First-principles data

Crystal, Case, Theory, Remark, Molecular adsorption energy (negative if bound) [eV]
amorphous Si3N4 with 4.3 NH2 and 4.3 NH per nm², "MoO2Cl2 adsorbed on a full inhibitor layer of 1,2,4-triazole (bound by triazole + NH2* → C2H2N3* + NH3; 3.4 per nm²), less one molecule per cell,, 1.16 nm² cell", HSE06-D3(BJ)//r2SCAN+rVV10, not checked against measurements; one patch of a glass that a learned potential made; the slab has a lower form, -1.44
bare TiN(100) slab, "bis(ethylbenzene)molybdenum adsorbed, 1.16 nm² supercell", r2SCAN+rVV10, not checked against measurements; a structure isn't fully relaxed, -1.26